formula	symmetry	system	functional	remark	result
HfO4Zr	Cmmm, #65	substitutional arsenic on the oxygen site (AsO), on the 4g site with 1 Hf + 2 Zr neighbours at a mean 2.10 Å, in the growth that favours it most, with chemical potentials relative to the elements of 0 eV for As and -4.18 eV for O	r2SCAN with HSE06 band edges	the host itself is unstable; the chemical potentials are unsure; not checked against measurements	formation energy with Fermi level at valence band top (charge +4) -7.13 eV; formation energy with Fermi level at valence band top (charge +3) -4.75 eV; formation energy with Fermi level at valence band top (charge +2) -0.88 eV; formation energy with Fermi level at valence band top (charge +1) 1.78 eV; formation energy with Fermi level at valence band top (charge 0) 4.91 eV; formation energy with Fermi level at valence band top (charge -1) 7.71 eV
Al7N8Sc	Cm, #8	substitutional carbon on the nitrogen site (CN), an ordered alloy, on the 4b site with 3 Al + 1 Sc neighbours at a mean 1.91 Å, in the growth that favours it most, with chemical potentials relative to the elements of 0 eV for C and -2.67 eV for N	r2SCAN with HSE06 band edges	an unsure finite-size correction; the host itself is unstable; the chemical potentials are unsure; not checked against measurements	formation energy with Fermi level at valence band top (charge +5) -1.33 eV
HfO2	Pca21	interstitial Si, in the growth that favours it most, with chemical potentials relative to the elements of 0 eV for Si	r2SCAN with HSE06 band edges	a lower state may be missing; an unsure finite-size correction; not checked against measurements	formation energy with Fermi level at valence band top (charge +4) -9.60 eV; formation energy with Fermi level in mid gap 2.57 eV
α-As2Te3	C2/m, #12	substitutional gallium on the arsenic site (GaAs), on the 4i site with 6 Te neighbours at a mean 2.88 Å, in the growth that favours it most, with chemical potentials relative to the elements of -0.98 eV for Ga and 0 eV for As	r2SCAN+rVV10 with HSE06 band edges	the defect may not keep this charge in a larger cell; not checked against measurements	formation energy with Fermi level at valence band top (charge -1) 1.32 eV
alpha-OSn	-	substitutional niobium on the tin site (NbSn), in the growth that favours it most, with chemical potentials relative to the elements of -3.07 eV for Nb and 0 eV for Sn	r2SCAN+rVV10 with HSE06 band edges	an unsure finite-size correction; not checked against measurements	formation energy with Fermi level at valence band top (charge +2) 2.72 eV; formation energy with Fermi level at valence band top (charge +1) 2.96 eV; formation energy with Fermi level in mid gap 2.99 eV
h-BN	P6_3/mmc, #194	substitutional chromium on the boron site (CrB), in the growth that favours it most, with chemical potentials relative to the elements of -0.85 eV for Cr and -1.77 eV for B	r2SCAN+rVV10 with HSE06 band edges	not converged with the cell's size; the defect may not keep this charge in a larger cell; an unsure finite-size correction; not checked against measurements	formation energy with Fermi level at valence band top (charge -3) 19.79 eV
tungstenite (S2W)	P6_3/mmc, #194	substitutional tantalum on the tungsten site (TaW), in the growth that favours it most, with chemical potentials relative to the elements of -3.17 eV for Ta and -2.29 eV for W	r2SCAN+rVV10 with HSE06 band edges + a hydrogenic model with r2SCAN's band mass	not checked against measurements	formation energy with Fermi level at valence band top (charge 0) 0.12 eV
c-AsB	-	sodium at an interstitial site (Na_i), in the growth that favours it most, with chemical potentials relative to the elements of -1.34 eV for Na	r2SCAN with HSE06 band edges + a hydrogenic model with r2SCAN's band mass	a lower state may be missing; not checked against measurements	formation energy with Fermi level at valence band top (charge 0) 6.20 eV
ceria (CeO2)	Fm-3m	interstitial Si, in the growth that favours it most, with chemical potentials relative to the elements of -2.89 eV for Si	r2SCAN with HSE06 band edges	a lower state may be missing; an unsure finite-size correction; not checked against measurements	formation energy with Fermi level at valence band top (charge +4) -6.97 eV; formation energy with Fermi level in mid gap 0.29 eV
Cu2O	Pn-3m, #224	substitutional cadmium on the copper site (CdCu), in the growth that favours it most, with chemical potentials relative to the elements of -0.95 eV for Cd and 0 eV for Cu	r2SCAN with HSE06 band edges	not converged with the cell's size; not checked against measurements	formation energy with Fermi level at valence band top (charge +1) 0.33 eV; formation energy with Fermi level at valence band top (charge 0) 1.57 eV; formation energy with Fermi level at valence band top (charge -1) 3.35 eV; formation energy with Fermi level in mid gap 1.34 eV
bixbyite In2O3	Ia-3	Nb on In's site, on the 24d site with 6 O neighbours at a mean 2.19 Å, in the growth that favours it most, with chemical potentials relative to the elements of -2.75 eV for Nb and -0.02 eV for In	r2SCAN with HSE06 band edges	not checked against measurements	formation energy with Fermi level at valence band top (charge +2) -5.52 eV; formation energy with Fermi level in mid gap -2.92 eV
ZrO2	P42/nmc	B on Zr's site, with chemical potentials relative to the elements of 0 eV for B and 0 eV for Zr	r2SCAN with HSE06 band edges	not checked against measurements	formation energy with Fermi level at valence band top (charge +3) 2.40 eV; formation energy with Fermi level at valence band top (charge +2) 4.06 eV; formation energy with Fermi level at valence band top (charge +1) 5.83 eV; formation energy with Fermi level at valence band top (charge -1) 8.88 eV; formation energy with Fermi level in mid gap 6.02 eV